Computed values

ωB97M-V//ωB97X-D3(BJ) run on gas-phase reaction Al(CH3CH(CH3)O)(CH3)2 + Si(OH)3(Si(OH)3) → Al(CH3CH(CH3)O)(Si(OH)3)(CH3) + Si(OH)3(CH3), second reactant: a molecular model of an oxygen vacancy, which is an Si-Si bond; surface modeled: silica (remark: not checked against measurements; another of the model's groups binds in the highest saddle, which may lie too low; a lower saddle may exist) finished: singlet TS enthalpy at 298 K with respect to the isolated reactants (step 1 of 2) = -1.0 kJ/mol
transition-state theory with Eckart tunneling on ωB97M-V//ωB97X-D3(BJ) run on the gas-phase reaction Al(CH3)3 + Si(OH)3(Si(OH)3) → Al(Si(OH)3)(CH3)2 + Si(OH)3(CH3), second reactant: a molecular model of an oxygen vacancy, which is an Si-Si bond; surface modeled: silica (remark: not checked against measurements; the pair has a much lower bound form, so the molecule may stay on the site instead; another of the model's groups binds in the highest saddle, which may lie too low) finished: log10 of the per-collision reaction probability at 100 °C in the high-pressure limit = -12.0, log10 of the per-collision reaction probability at 200 °C in the high-pressure limit = -11.1, log10 of the per-collision reaction probability at 300 °C in the high-pressure limit = -10.5, log10 of the per-collision reaction probability at 400 °C in the high-pressure limit = -10.1
r2SCAN+rVV10 run on θ-TaN(0001), with a full layer of NH in the places of the next N, reaction N-TaCl4* + NH2 → N-TaCl3(NH2)* + Cl (ligand's substitution by a radical; following N-H* + TaCl5 → N-TaCl4* + HCl; the grafted Ta is bonded to one N of the surface), surface supercell of 0.89 nm² (remark: its electronic state is in doubt) finished: zero-point vibrational contribution to the activation energy out of the adsorbed precursor state = 0.01 eV, change in the transition-state energy on including ZPE, versus separated reactants = 0.17 eV, ΔZPE_ads before reaction = 0.16 eV, ZPE correction to the reaction energy, separated reactants → separated products = 0.15 eV
HSE06 run on wurtzite AlN in P63mc, Be on Al's site, charge 0, spin 1/2, about C3v symmetry, nucleus: Al with 4 N at 1.89 to 1.91 Å, 4.97 Å from the atom with the most spin, mean of 3 alike finished: ²⁷Al C_Q = 1.52 MHz, η_Q = 0.15, net unpaired spin inside the atomic Voronoi polyhedron = 0.002 electrons, p-projected spin magnetization within the atom's PAW sphere = 0.001 electrons, d contribution to the site's PAW-sphere spin magnetisation = 0.001 electrons
r2SCAN+rVV10 run on BaF₂(111), top Ba atom (originally bonded to 7 F) carrying 1 Cl (the surface has 1 F fewer), cell area 1.48 nm² finished: Bader charge q of the barium atom = 1.70 e, outward movement of the Ba atom = 0.01 angstrom, minimum Ba-surface bond length = 2.61 angstrom, number of surface bonds retained by the Ba atom = 6
PBEsol run on Ru atom migration along the coincidence-matched Rh(111)/TiN(111) heterointerface with Ti-terminated TiN, lattices matched 16:13 by surface cells, in-plane rotation 13.9°, TiN lattice strained to fit by -0.4% and -0.4% (remark: the same calculation in r2SCAN missed its lab check; an idealized interface; metastable, as the host can rebuild around the defect) finished: diffusion barrier of the Ru_RhV_Rh pair along [1̄01] = 2.44 eV, diffusion barrier of the Ru_RhV_Rh pair along [12̄1] = 2.44 eV
PBEsol run on (0001) face of 4H-SiC with each surface silicon capped by a single hydrogen atom, band of the antisymmetric C-H stretch of CH3 bonded to N (the highest in wavenumber of 3 such; 3 modes per cell) at the reacting site after the step Si-H* + Hf(NMe2)4 → Si-Hf(NMe2)3* + HNMe2, simulation cell of 1.0 nm² (remark: the product may have lower forms) finished: bond length averaged over the stretching bonds = 1.102 angstrom
r²SCAN run on alpha-quartz GeO₂, Sb interstitial, at the global minimum of its migration energy profile (remark: a rival form or path lies close; not checked against measurements) finished: defect relaxation volume in charge state +3 at E_F = E_VBM = 18.9 Å^3, ΔV_rel (q = +3, E_F = E_C) = 38.9 Å^3